DFT results

With r²SCAN+rVV10, we obtain for a neutral B vacancy (site 3 of 3) in HfFeB4 (Cmmm) (24-atom cell, from the pure elements) a defect formation energy of 2.11 eV.

With PET-OMat-S (machine-learned potential), we obtain for a neutral Mo vacancy (V_Mo) in MoIr5Al4 (P4/mmm) (40-atom supercell, referenced to the pure elements) a defect formation energy of 3.01 eV.

Calculations on a neutral U vacancy (V_U) in UMn4P2 (P42/mnm) (28-atom supercell, referenced to the pure elements) with MS-PBEl (remark: doubtful: it includes the strain energy of another functional's geometry) yield a defect formation energy of 1.85 eV.

Calculations on the neutral Se self-interstitial (Se_i) in Cd2Zn4S5Se (Cm) (36-atom supercell, referenced to the pure elements) with r²SCAN+D3(BJ) yield a defect formation energy of 1.90 eV.